## Ca2Pt4Ga3Sb [P-4m2]
r2SCAN results
Ca 3d PDOS at E_F (states/eV/Ca atom): 0.35
Pt 5d PDOS at E_F (states/eV/Pt atom): 0.37
Ga 4s PDOS at E_F (states/eV/Ga atom): 0.076
Ga 4p PDOS at E_F (states/eV/Ga atom): 0.45
Sb 5s PDOS at E_F (states/eV/Sb atom): 0.043
Sb 5p PDOS at E_F (states/eV/Sb atom): 0.43